At the rev-vdW-DF2 level, rhombohedral Pb3NiTe4 (#160) shows a formation energy of -0.10 eV/atom.
According to r2SCAN, tetragonal HfWO5 (#107) has a formation energy of -2.74 eV/atom.
At the PW91 level, CeLuB6C6 (R3m) (remark: doubtful: it includes the strain energy of another functional's geometry) shows a formation energy of -0.10 eV/atom.
At the PET-OMat-S (machine-learned potential) level, tetragonal AlSc4N5 (#87) shows a formation energy of -1.75 eV/atom.